Calculated properties

crystal	space group	system	method	remark	lower limit of the stable charge states [e]
cubic ordered Mg0.75Cd0.25Te	#215	silicon substituting for magnesium, an ordered alloy	DD-RSH-CAM	a charge may not be stable; a further charge may be stable	-2